Computed values

At the PET-OMat-S (machine-learned potential) level, MgInCu4 in F-43m shows a formation energy per atom of -0.1 eV atom⁻¹. According to r²SCAN+rVV10, TaRu3Co2 in P-6m2 has a formation energy per atom of 0.2 eV atom⁻¹. According to r2SCAN, Y2Ir2Li in Immm has a ρ_calc of 9.513 g/cm³, a mean nearest-neighbor separation of 2.722 Å, an a-axis lattice constant of 4.206 Å, a b of 5.829 Å, a unit-cell parameter c of 8.105 Å and an average of the 4 shortest interatomic distances from the Li site of 2.645 Å. According to PBEsol, Sc2Ni2Te in P-6m2 (on the lattice of Y2Ni2Te) has a mean nearest-neighbor separation of 2.703 Å and an average of the 9 shortest interatomic distances from the Sc site of 2.972 Å.